Computed values

| Formula | Symmetry | Case | Functional | Remark | Result |
|---|---|---|---|---|---|
| La3CSb | P63/mmc, hexagonal | - | HISS | - | D(E) averaged from about 0.2 eV below to about 0.2 eV above EF 0.785 states/eV per atom |
| Hf8Sn | I4/mmm | (100) surface, 14.2 Å film | HSE06 | - | D(E) averaged from about 0.2 eV below to about 0.2 eV above EF 0.695 states/eV per atom |
| La4InTe3 | I4/mmm, tetragonal | (100) slab, 6.4 Å film | HSE12 | - | D(E) averaged from about 0.2 eV below to about 0.2 eV above EF 0.367 states/eV per atom |
| Ir2Ni | Immm, orthorhombic | (110) slab, 13.0 Å film | r²SCAN | - | D(E) averaged from about 0.2 eV below to about 0.2 eV above EF 1.113 states/eV per atom |
| PtSnTe | Pca21, orthorhombic | (100) slab, 13.0 Å film | GGA-PBEsol | - | D(E) averaged from about 0.2 eV below to about 0.2 eV above EF 0.406 states/eV per atom |
| NbPtGe | Pnma, orthorhombic | (001) slab, 7.5 Å film | r2SCAN+SOC | - | D(E) averaged from about 0.2 eV below to about 0.2 eV above EF 0.652 states/eV per atom |
| CuSO4 | P-42c | (101) surface, 7.9 Å film | GGA-PBEsol | doubtful: the run may have ended in a false, metastable or unconverged electronic or spin state | D(E) averaged from about 0.2 eV below to about 0.2 eV above EF 0.423 states/eV per atom; near-EF spin polarization -3.24 % |
| BaPdIn | C2/m, monoclinic | (010) slab, 9.5 Å film | GGA-PBEsol | - | D(E) averaged from about 0.2 eV below to about 0.2 eV above EF 0.678 states/eV per atom |
| SrPtAs | I41md, tetragonal | (100) slab, 12.8 Å film | LDA | doubtful | D(E) averaged from about 0.2 eV below to about 0.2 eV above EF 0.421 states/eV per atom |
| SrPdAs | P63/mmc | - | OFR2 | - | D(E) averaged from about 0.2 eV below to about 0.2 eV above EF 0.686 states/eV per atom |
| MnAu2Ag6 | C2/m, monoclinic | (001) slab, 12.1 Å film | HLE17 | - | D(E) averaged from about 0.2 eV below to about 0.2 eV above EF 0.286 states/eV per atom; near-EF spin polarization -21.83 %; maximum site-projected spin moment 4.358 Bohr magnetons |
| Y3Ru2Zn | P4/mmm, tetragonal | (110) slab, 7.2 Å film | BEEF-vdW | - | D(E) averaged from about 0.2 eV below to about 0.2 eV above EF 0.973 states/eV per atom |
| D03 Ta3W | Fm-3m, cubic | (110) slab, 4.6 Å film | GGA-PBEsol | - | D(E) averaged from about 0.2 eV below to about 0.2 eV above EF 1.351 states/eV per atom |
| FeCo4 | P-3m1 | (0001) surface, 20.2 Å film | HSE06 | - | D(E) averaged from about 0.2 eV below to about 0.2 eV above EF 0.269 states/eV per atom; near-EF spin polarization -23.21 %; maximum site-projected spin moment 3.065 Bohr magnetons |
| W2CoPt | I4/mmm, tetragonal | (100) slab, 7.5 Å film | HSE06 | - | D(E) averaged from about 0.2 eV below to about 0.2 eV above EF 0.514 states/eV per atom |
| Ca3NiAl3Si2 | P-62m, hexagonal | (10-10) slab, 11.8 Å film | HSE06 | - | D(E) averaged from about 0.2 eV below to about 0.2 eV above EF 0.485 states/eV per atom |